DFT results

## cubic ordered Lu3Al0.5Ga0.5N (Fm-3m, #225)
DFT-PBEsol results
Poisson's ratio (Hill average): 0.198
longitudinal speed of sound in a polycrystal: 4.567 km/s
transverse speed of sound in a polycrystal: 2.802 km/s
elastic Debye temperature: 345.1 K

## L12 TiIr3 (Pm-3m, #221)
DFT-PBEsol results
Poisson's ratio (Hill average): 0.264
longitudinal speed of sound in a polycrystal: 5.588 km/s
transverse speed of sound in a polycrystal: 3.166 km/s
elastic Debye temperature: 433.9 K

## Hf3ZrCN3 (Pm-3m)
DFT-PBEsol results
Poisson's ratio (Hill average): 0.231
longitudinal speed of sound in a polycrystal: 6.568 km/s
transverse speed of sound in a polycrystal: 3.886 km/s
elastic Debye temperature: 565.1 K

## cubic Mo3Ni (Pm-3n, #223)
DFT (LDA) results
Poisson's ratio (Hill average): 0.320
longitudinal speed of sound in a polycrystal: 6.526 km/s
transverse speed of sound in a polycrystal: 3.357 km/s
elastic Debye temperature: 466.1 K

## cubic Hf3TiCN3 (Pm-3m, #221)
DFT (LDA) results
Poisson's ratio (Hill average): 0.226
longitudinal speed of sound in a polycrystal: 6.813 km/s
transverse speed of sound in a polycrystal: 4.052 km/s
elastic Debye temperature: 601.2 K

## cubic Mg3GaN (Pm-3m, #221)
DFT (LDA) results
Poisson's ratio (Hill average): 0.207
longitudinal speed of sound in a polycrystal: 6.778 km/s
transverse speed of sound in a polycrystal: 4.120 km/s
elastic Debye temperature: 546.5 K

## cubic V7Ge (Pm-3, #200)
DFT-PBEsol results
Poisson's ratio (Hill average): 0.304
longitudinal speed of sound in a polycrystal: 6.800 km/s
transverse speed of sound in a polycrystal: 3.606 km/s
elastic Debye temperature: 509.9 K

## cubic MgLa3N (Pm-3m, #221)
DFT-PBEsol results
Poisson's ratio (Hill average): 0.253
longitudinal speed of sound in a polycrystal: 4.393 km/s
transverse speed of sound in a polycrystal: 2.527 km/s
elastic Debye temperature: 280.2 K